Task: estimate the r²SCAN result for H diffusion along the (10-11)[1-210] symmetric tilt grain boundary in hcp Ti (remark: this method missed its lab check).
Answer: energy of the substitutional H above the most stable state of H there 1.26 eV and energy of the interstitial H above the most stable state of H there 0.00 eV